Simulation summary

GGA-PBEsol run on α-alumina in R-3c, manganese-on-aluminum substitution, -1 charge state with 5 unpaired e⁻ finished: distance from Mn to O (the 3 nearest O) = 1.97 Å, stretching force constant between Mn and O (the 3 nearest O) = 8.5 eV/Å², distance from Mn to O (the 4th to 6th nearest O) = 2.22 Å, stretching force constant between Mn and O (the 4th to 6th nearest O) = 1.8 eV/Å²
GGA-PBEsol run on MgO in Fm-3m, Mn on Mg's site, charge +2, 3 unpaired electrons finished: distance from Mn to O (the 6 nearest O) = 1.94 Å, stretching force constant between Mn and O (the 6 nearest O) = 4.3 eV/Å²